Computed values

DFT-r2SCAN run on VZn in Cmme, no. 67 finished: Fermi-level density of states = 0.49 per eV per atom
DFT-r2SCAN run on ScPtZn4 in Pmma, no. 51 finished: Fermi-level density of states = 0.40 per eV per atom
DFT-r2SCAN run on BaPdPt2Ga4 in R-3m finished: Fermi-level density of states = 0.27 per eV per atom
DFT-r2SCAN run on Pd6Cu2Ag in P-6m2, no. 187 finished: Fermi-level density of states = 1.02 per eV per atom
DFT-r2SCAN run on Ca2MgPd3As4 in P-4m2, no. 115 finished: Fermi-level density of states = 0.41 per eV per atom
DFT-r2SCAN run on La5Sn3C in P63/mcm, no. 193 finished: Fermi-level density of states = 0.74 per eV per atom
DFT-r2SCAN run on Sc5As2 in C2/c, no. 15 finished: Fermi-level density of states = 0.80 per eV per atom
DFT-r2SCAN run on HfAuZn11 in C2/m, no. 12 finished: Fermi-level density of states = 0.21 per eV per atom
DFT-r2SCAN run on La2Ga5Al in Amm2 finished: Fermi-level density of states = 0.30 per eV per atom
r2SCAN+rVV10 run on BaAg2SbSe4 in I222 finished: Fermi-level density of states = 0.20 per eV per atom
DFT-r2SCAN run on Y3CoZn in P-1, no. 2 finished: Fermi-level density of states = 0.71 per eV per atom
DFT-r2SCAN run on Mg2In in Pnma, no. 62 finished: Fermi-level density of states = 0.36 per eV per atom